DFT results

rev-vdW-DF2 gives Ru(CH2CHCHCH2)* → Ru(CH2CHCHCH)* + H* on Ru(0001) already carrying 11.8 × 10¹⁴ O adatoms/cm² (A = 1.02 nm²) (remark: the barrier may be too high, as the path starts above the reactants' lowest state) a TS C···H distance (bond cleavage) of 1.64 angstrom, a magnitude of the imaginary vibrational wavenumber at the saddle point, slab kept rigid of 796 cm^-1, a transition-state net Bader charge of the adsorbate of 0.50 e and a zero-point energy correction to the forward activation energy of -0.18 eV.